Calculated properties

1. CH3 adsorbed on the nitrogen-terminated (10-11) face of epsilon-phase TaN: rev-vdW-DF2 nearest-neighbour C_ads–Ta_surf distance 2.18 Å, maximum C–H bond distance in the adsorbate 1.11 Å